Calculated properties

| crystal | space group | functional | calculated band-gap energy [eV] |
|---|---|---|---|
| GeSiS4 | I-4 | r2SCANh | 3.52 |
| MoTl₂F₅ | C2/c | r2SCAN+U | 2.98 |
| Sr6GaN5 | P63/mcm | r2SCAN | 0.53 |
| ordered Mg₀.₄Cd₀.₆Se | Cmc2₁ | r2SCAN+rVV10 | 1.84 |
| CdInAsS | Pca21 | r2SCANh | 1.32 |
| lithium tetracyanoborate (LiBC₄N₄) | P4̄3m | an optimally tuned hybrid | 10.88 |
| BiYO₄ | P2/c | r2SCANh | 2.21 |
| ordered Mg₀.₂Hg₀.₈Te | I4̄m2 | r2SCAN+rVV10 | 0.10 |